{"compound": "purple plague (AuAl₂)", "method": "DFT-PBEsol", "a [Å]": 6.003, "crystallographic density Dx [g cm⁻³]": 7.704, "nearest-neighbor distance averaged over all atoms [Å]": 2.599, "experiment": "a = 5.99 Å (C1 (fluorite or antifluorite type)), density 7.71 g/cm³ (fcc, X-ray density from lattice constant)"}
{"compound": "Sr2TiHfO6", "space_group": "Amm2", "method": "MACE-MPA-0 (machine-learned potential)", "atomic volume [Å³ per atom]": 13}
{"compound": "Si₂CGe", "space_group": "P4̄m2, no. 115", "system": "(001) in-plane biaxial strain of +2%, no out-of-plane cell relaxation", "method": "GFN1-xTB (tight binding)", "density of states N(E) averaged over approximately EF ± 0.2 eV [states/eV per atom]": 0.078, "energy difference ΔE with respect to the unstrained lattice [meV/atom]": 11.19, "average in-plane stress (σxx + σyy)/2 (tensile > 0) [GPa]": 5.335}
{"compound": "Hf2SnGeO8", "space_group": "Immm", "system": "+1.2% uniaxial strain along [100]", "method": "SevenNet-l3i5+D3(BJ) (machine-learned potential)", "atomic volume [Å³ per atom]": 12}
{"compound": "ordered Hf₀.₇₅Zr₀.₂₅O₂", "space_group": "Cmmm, no. 65", "method": "DFT-r2SCAN", "a [Å]": 7.139, "unit-cell parameter b [Å]": 10.10, "lattice parameter c [Å]": 3.570, "crystallographic density Dx [g cm⁻³]": 9.742, "nearest-neighbor distance averaged over all atoms [Å]": 2.180}
{"compound": "ordered In₀.₅Ga₀.₅P", "space_group": "Fdd2, no. 43", "method": "MS2", "remark": "doubtful: it includes the strain energy of another functional's geometry", "energy relative to the ordered Pmn21 structure [meV/atom]": -6.285}
{"compound": "Pb₂MgS₂Se", "space_group": "P3̄m1, no. 164", "system": "(0001) in-plane biaxial strain of +3%, no out-of-plane cell relaxation", "method": "PBE0", "computed minimum direct energy gap [eV]": 1.925}
{"compound": "zinc-blende InP", "space_group": "F4̄3m, no. 216", "method": "GFN1-xTB (tight binding)", "G_VRH [GPa]": 26.07, "VRH Young's modulus [GPa]": 69.33, "total energy per atom referenced to the wurtzite (B4) structure [meV/atom]": -12.57, "experiment": "shear modulus 34 GPa, Young's modulus 92 GPa (zincblende, single crystal, 300 K, any direction within (111) plane, derived from measured elastic constants, ultrasound velocity)"}
{"compound": "In4Se3S", "space_group": "P3m1", "method": "PET-OMat-S+D3(BJ) (machine-learned potential)", "elastic stiffness coefficient c44 [GPa]": 4.61}
{"compound": "FeSi", "space_group": "P6₃/mmc, no. 194", "system": "initially NiAs-type", "method": "DFT-PBEsol", "E_form [eV per atom]": -0.4, "experiment": "FeSi (P213): formation enthalpy -78.659 kJ/mol (298 K)"}
{"compound": "Zr3C2", "space_group": "P63/mmc", "method": "DFT-r2SCAN", "atomic volume [Å³ per atom]": 16}
{"compound": "Mg2Pb3As3", "space_group": "P4mm", "method": "r2SCAN+rVV10", "remark": "doubtful", "density of states N(E) averaged over approximately EF ± 0.2 eV [states/eV per atom]": 0.429}